When an O atom (bonded to 1 Ga and 3 Zn; 3.84 Å from the defect) at interstitial H (charge +1; as a hydroxyl; nearest metals Zn at 2.6 Å, Ga at 2.8 Å, In at 2.8 Å, In at 2.8 Å and Ga at 2.9 Å) in amorphous In-Ga-Zn oxide (In:Ga:Zn = 2:1:3) is calculated with r²SCAN (remark: such values missed their lab check; a learned potential made the glass; includes a lasting rearrangement of the glass), the C_Q (e²qQ/h) of ¹⁷O is -3.78 MHz and the ηQ is 0.42.

We ran LAK on r2SCAN geometries on an O atom (bonded to 1 In and 3 Zn; 3.88 Å from the defect) at interstitial H (charge -1; as H on metal; nearest metals Zn at 1.6 Å, Zn at 1.7 Å, Zn at 2.8 Å, Zn at 3.1 Å and Zn at 3.2 Å) in indium zinc oxide (amorphous, 1 In per 3 Zn) (remark: such values missed their lab check; a learned potential made the glass; usually not the lowest form at this charge; includes a lasting rearrangement of the glass) and found that its C_Q (e²qQ/h) of ¹⁷O is 2.17 MHz.